We ran r²SCAN+rVV10 shifted to the HSE06 gap on CsRbPtH2 in R3m and found that its refractive index perpendicular to the c axis at 589 nm is 2.06 and its nc(589 nm) is 1.90.
We ran DFT-r2SCAN on NiPd2Pt7Sb2 in Cmmm and found that its calculated band-gap energy (incl. SOC) is 0.00 eV.
We ran r²SCAN + spin-orbit coupling on HfSnF6 in P2/c, no. 13 and found that its energy separation of the spin-split valence bands is 0.00 meV, its valence-band spin-splitting coefficient α is 0.00 eV Å, its spin-splitting energy ΔE (CB) is 0.00 meV and its spin-splitting strength α in the conduction band is 0.00 eV Å.
We ran r²SCAN+rVV10 on ZnSb2O3Cl2 in Pnma, no. 62 and found that its shortest Sb–O distance is 1.95 Å, its shortest Zn–O distance is 2.05 Å and its shortest Zn–Cl distance is 2.24 Å.